Calculated properties

## In2Se [Pnnm], at 2 GPa
SevenNet-0 (machine-learned potential) results
V/N: 27.6 Å3/atom